Computed values

Nb₂W₂Mo₃C₇ (space group No. 156), phosphorus-for-carbon substitution (P_{C}) (site 1 of 7), 4.76% P
functional: DFT (PBEsol)
density of states within about 0.4 eV of the Fermi level: 0.346 states/eV per atom

Y₄ScSiTe₅ (space group No. 12)
functional: DFT (r2SCAN)
density of states within about 0.4 eV of the Fermi level: 0.254 states/eV per atom
energy of mixing from Sc5SiTe5 and Y5SiTe5 in the C2/m structure: 22.44 meV/atom

Ta3B2As (space group P63/mmc), neutral Ta interstitial, 36-atom cell
functional: DFT (r2SCAN)
density of states within about 0.4 eV of the Fermi level: 0.253 states/eV per atom

TiBr2Cl (space group Ama2)
functional: rVV10
density of states within about 0.4 eV of the Fermi level: 1.046 states/eV per atom
highest zone-centre vibration of the computed cell: 325.0 cm⁻¹
largest spin moment on one atom: 0.138 μB

Sc₆Ru₅Co (space group No. 71)
functional: hybrid DFT (HSE06)
density of states within about 0.4 eV of the Fermi level: 0.484 states/eV per atom

Y₈ZnP₃Te₄ (space group No. 166), arsenic-for-phosphorus substitution (As_{P}), 1 in 6
functional: HISS
density of states within about 0.4 eV of the Fermi level: 0.307 states/eV per atom

Y₂Ru₃CoSi₄ (space group No. 115)
functional: vdW-DF2
density of states within about 0.4 eV of the Fermi level: 0.494 states/eV per atom

filled beta-Mn-type Mo₃Pd₂N
functional: TASK
density of states within about 0.4 eV of the Fermi level: 0.485 states/eV per atom

ordered Hf₀.₅Zr₀.₅V₂ (space group No. 216), tungsten-for-hafnium substitution (W_{Hf}), 1 in 4
functional: DFT (r2SCAN)
density of states within about 0.4 eV of the Fermi level: 1.754 states/eV per atom

SrPdPb₃ (space group No. 42)
functional: r2SCAN+SOC
density of states within about 0.4 eV of the Fermi level: 0.353 states/eV per atom

AlB2-type niobium diboride, platinum-for-niobium substitution (Pt_{Nb}), 1 in 8
functional: DFT (PBEsol)
density of states within about 0.4 eV of the Fermi level: 0.309 states/eV per atom

Cs₂ZnF₅ (space group No. 123), neutral vacancy on the fluorine sublattice (V_{F}) (6-fold site), 32-atom cell
functional: DFT (PBEsol)
density of states within about 0.4 eV of the Fermi level: 0.504 states/eV per atom

MgHf₄InC₂ (space group No. 187), tin-for-indium substitution (Sn_{In}), 1 in 4
functional: hybrid DFT (HSE06)
density of states within about 0.4 eV of the Fermi level: 0.330 states/eV per atom

WCrB₂(110) surface (space group No. 109), 4.3 Å film
functional: DFT (PBEsol)
density of states within about 0.4 eV of the Fermi level: 0.580 states/eV per atom

Rh2Al3 (space group P-3m1)
functional: r2SCAN+SOC
density of states within about 0.4 eV of the Fermi level: 0.477 states/eV per atom

Pt₅Al (space group No. 123), neutral vacancy on the platinum sublattice (V_{Pt}) (site 2 of 3), 54-atom cell
functional: DFT (LDA)
density of states within about 0.4 eV of the Fermi level: 0.988 states/eV per atom